Calculated properties

r²SCAN predicts that an O atom (bonded to 1 In and 2 Ga; 2.76 Å from the defect) at an O vacancy (charge 0; the missing O was bonded to 3 Ga; nearest metals Ga at 1.4 Å, Ga at 1.7 Å, Ga at 2.4 Å, Ga at 3.5 Å and In at 3.6 Å) in amorphous oxide with a metal composition of In:Ga:Zn = 1:4:1 (remark: not checked against measurements; a learned potential made the glass; with the core hole its sign may differ) has an initial-state O 1s binding-energy shift (relative to its element's mean in the defect-free film) of 0.19 eV and an initial-state O 1s binding-energy shift (relative to the same atom without the defect) of -0.05 eV.